We ran ωB97X-D3(BJ) on the first-order saddle point on the gas-phase ligand-exchange pathway from TiI₄ + SiH₂Cl₂ to TiHI₃ + SiHCl₂I (reaction path with spin multiplicity 1) and found that its Ti-I distance (breaking bond) is 2.65 Å, its Ti-I Mayer bond order (breaking bond) is 0.85, its Si-H distance (breaking bond) is 1.59 Å, its Si-H Mayer bond order (breaking bond) is 0.49, its Ti-H distance (forming bond) is 1.80 Å and its Ti-H Mayer bond order (forming bond) is 0.39.

When the Si-Sn oxidation reaction of SiH₂(OH)-SnH₃ (a molecular model of SiGeSn) with aqueous peroxyacetic acid (multistep oxidation in 1 M etchant with 3 extra explicit solvent waters) is calculated with B3LYP-D4/C-PCM (remark: this method missed its lab check), the Gibbs energy rise at 25 °C (between the two points that set ωB97M-V's barrier) is 67.9 kJ/mol.